crystal  symmetry  measured  method  result
orthorhombic AgRbSe4Y2  Cmcm  -  r²SCAN+rVV10 shifted to the HSE06 gap  zero-frequency electronic refractive index 2.48; electronic part of the relative permittivity (εel) 6.14; n at 589 nm 2.68; optical birefringence (λ → ∞) 0.070; Δn(589 nm) 0.098; direct absorption onset at α = 1 μm⁻¹ 2.38 eV
monoclinic MgO4V2  Cm  -  r²SCAN+U shifted to the HSE06 gap  zero-frequency electronic refractive index 2.07; electronic part of the relative permittivity (εel) 4.30; n at 589 nm 2.16; optical birefringence (λ → ∞) 0.109; Δn(589 nm) 0.157; Abbe number (νd) 13
hexagonal CsO2Sm  P63/mmc  -  r²SCAN shifted to the HSE06 gap  zero-frequency electronic refractive index 1.93; electronic part of the relative permittivity (εel) 3.72; n at 589 nm 1.97; optical birefringence (λ → ∞) 0.056; Δn(589 nm) 0.058; Abbe number (νd) 35
tetragonal K2Nb2O7Ra  I4/mmm  -  r²SCAN shifted to the HSE06 gap  zero-frequency electronic refractive index 2.06; electronic part of the relative permittivity (εel) 4.26; n at 589 nm 2.13; optical birefringence (λ → ∞) 0.034; Δn(589 nm) 0.028; Abbe number (νd) 21
C32H16I2N8Sn  P-1  -  r²SCAN+rVV10 shifted to the HSE06 gap  zero-frequency electronic refractive index 2.48; electronic part of the relative permittivity (εel) 6.16; n at 589 nm 1.20; optical birefringence (λ → ∞) 1.120; Δn(589 nm) 1.115; direct absorption onset at α = 1 μm⁻¹ 1.42 eV
K2IrAgH6  P-3m1  -  r²SCAN shifted to the HSE06 gap  zero-frequency electronic refractive index 1.87; electronic part of the relative permittivity (εel) 3.50; n at 589 nm 1.93; optical birefringence (λ → ∞) 0.209; Δn(589 nm) 0.252; Abbe number (νd) 21
monoclinic CdGe2Na2S6  Cc  -  r²SCAN shifted to the HSE06 gap  zero-frequency electronic refractive index 2.15; electronic part of the relative permittivity (εel) 4.61; n at 589 nm 2.24; optical birefringence (λ → ∞) 0.026; Δn(589 nm) 0.029; Abbe number (νd) 17
rhombohedral PbSb2Te4  R-3m  -  r²SCAN+rVV10 shifted to the HSE06 gap  zero-frequency electronic refractive index 5.63; electronic part of the relative permittivity (εel) 31.7; n at 589 nm 5.86; optical birefringence (λ → ∞) 0.252; Δn(589 nm) 2.046; direct absorption onset at α = 1 μm⁻¹ 0.84 eV
rhombohedral Br6CdHgK2  R3  -  r²SCAN+rVV10 shifted to the HSE06 gap  zero-frequency electronic refractive index 2.02; electronic part of the relative permittivity (εel) 4.07; n at 589 nm 2.19; optical birefringence (λ → ∞) 0.015; Δn(589 nm) 0.036; direct absorption onset at α = 1 μm⁻¹ 2.32 eV
monoclinic Li5N3Si  C2/c  -  r²SCAN shifted to the HSE06 gap  zero-frequency electronic refractive index 2.02; electronic part of the relative permittivity (εel) 4.07; n at 589 nm 2.07; optical birefringence (λ → ∞) 0.017; Δn(589 nm) 0.022; Abbe number (νd) 27
monoclinic BrHNa2S  P21/m  -  r²SCAN shifted to the HSE06 gap  zero-frequency electronic refractive index 1.73; electronic part of the relative permittivity (εel) 3.00; n at 589 nm 1.77; optical birefringence (λ → ∞) 0.014; Δn(589 nm) 0.011; Abbe number (νd) 30
monoclinic Cl6HfHg3S2  P21/c  -  r²SCAN+rVV10 shifted to the HSE06 gap  zero-frequency electronic refractive index 2.12; electronic part of the relative permittivity (εel) 4.50; n at 589 nm 2.20; optical birefringence (λ → ∞) 0.117; Δn(589 nm) 0.134; Abbe number (νd) 20
monoclinic F8HgK2Pb  P2/m  -  r²SCAN shifted to the HSE06 gap  zero-frequency electronic refractive index 1.53; electronic part of the relative permittivity (εel) 2.35; n at 589 nm 1.55; optical birefringence (λ → ∞) 0.085; Δn(589 nm) 0.090; Abbe number (νd) 41
monoclinic F11Fe6O  Cm  -  r²SCAN+U shifted to the HSE06 gap  zero-frequency electronic refractive index 1.65; electronic part of the relative permittivity (εel) 2.72; n at 589 nm 1.69; optical birefringence (λ → ∞) 0.120; Δn(589 nm) 0.170; direct absorption onset at α = 1 μm⁻¹ 1.95 eV
triclinic C2H14Mn2N2O10P2  P1  -  r²SCAN+U+rVV10 shifted to the HSE06 gap  zero-frequency electronic refractive index 1.61; electronic part of the relative permittivity (εel) 2.60; n at 589 nm 1.63; optical birefringence (λ → ∞) 0.024; Δn(589 nm) 0.025; Abbe number (νd) 70
monoclinic Ga2Se5  C2/m  -  r²SCAN+rVV10 shifted to the HSE06 gap  zero-frequency electronic refractive index 3.08; electronic part of the relative permittivity (εel) 9.50; n at 589 nm 3.66; optical birefringence (λ → ∞) 0.898; Δn(589 nm) 1.574; direct absorption onset at α = 1 μm⁻¹ 2.39 eV
monoclinic Br2CeCs2I4  C2/m  -  r²SCAN+rVV10 shifted to the HSE06 gap  zero-frequency electronic refractive index 2.02; electronic part of the relative permittivity (εel) 4.08; n at 589 nm 2.27; optical birefringence (λ → ∞) 0.091; Δn(589 nm) 0.248; direct absorption onset at α = 1 μm⁻¹ 2.18 eV
Na2NiTeO6  P-31c  -  r²SCAN+U shifted to the HSE06 gap  zero-frequency electronic refractive index 2.11; electronic part of the relative permittivity (εel) 4.46; n at 589 nm 2.25; optical birefringence (λ → ∞) 0.232; Δn(589 nm) 0.304; Abbe number (νd) 9.7
monoclinic Li4Pa3S8  C2  -  r²SCAN shifted to the HSE06 gap  zero-frequency electronic refractive index 2.22; electronic part of the relative permittivity (εel) 4.92; n at 589 nm 2.46; optical birefringence (λ → ∞) 0.199; Δn(589 nm) 0.451; direct absorption onset at α = 1 μm⁻¹ 1.98 eV
nchwaningite (Mn2SiO3(OH)2·H2O)  -  refractive index = 1.681 (nchwaningite, at 589 nm, least principal value)  r²SCAN+U+rVV10 shifted to the HSE06 gap  zero-frequency electronic refractive index 1.67; electronic part of the relative permittivity (εel) 2.80; n at 589 nm 1.69; optical birefringence (λ → ∞) 0.005; Δn(589 nm) 0.003; Abbe number (νd) 55
monoclinic La2PuRb3Te6  C2/m  -  r²SCAN+rVV10 shifted to the HSE06 gap  zero-frequency electronic refractive index 2.30; electronic part of the relative permittivity (εel) 5.28; n at 589 nm 2.47; optical birefringence (λ → ∞) 0.151; Δn(589 nm) 0.230; direct absorption onset at α = 1 μm⁻¹ 2.42 eV
trigonal F6NaTeTl  P-31c  -  r²SCAN shifted to the HSE06 gap  zero-frequency electronic refractive index 1.64; electronic part of the relative permittivity (εel) 2.69; n at 589 nm 1.68; optical birefringence (λ → ∞) 0.002; Δn(589 nm) 0.008; Abbe number (νd) 24
O1-NiO2  -  -  r²SCAN+U+rVV10 shifted to the HSE06 gap  zero-frequency electronic refractive index 2.98; electronic part of the relative permittivity (εel) 8.89; n at 589 nm 3.38; optical birefringence (λ → ∞) 0.666; Δn(589 nm) 0.822; direct absorption onset at α = 1 μm⁻¹ 2.73 eV
monoclinic Br4I2Rb2U  C2/m  -  r²SCAN+U shifted to the HSE06 gap  zero-frequency electronic refractive index 1.80; electronic part of the relative permittivity (εel) 3.23; n at 589 nm 1.85; optical birefringence (λ → ∞) 0.036; Δn(589 nm) 0.046; Abbe number (νd) 21